DFT results

CoLi$_{3}$Mn$_{2}$O$_{6}$ [C2], (1 0 $\bar{1}$) surface plane
functional: the study of adsorption in HSE06+D4 (starting from r2SCAN's structures)
HSE06-D4 adsorption energy of CO: -0.51 eV
HSE06-D4 adsorption energy of H$_{2}$O: -0.91 eV
ΔE$_{ad}$(CO) − ΔE$_{ad}$(H$_{2}$O) from D4-corrected HSE06: 0.40 eV

BaTaO$_{2}$N (barium tantalum oxynitride) [P4/mmm], (1 0 0) surface plane, atoms: as cut
functional: r2SCAN+rVV10
remark: from the mean of two faces 3.0 eV apart
ionization potential (semilocal DFT): 3.15 eV
electron affinity (semilocal DFT): 2.45 eV

hafnon (hafnium silicate)
functional: evGW0
computed energy band gap: 8.57 eV
experiment: HfSiO4 (amorphous): band gap = 6.0 eV

Ac3AlSe6 [Cmc21]
functional: TASK
TASK-calculated energy separation between the lowest direct gap and the fundamental gap: 0.00 eV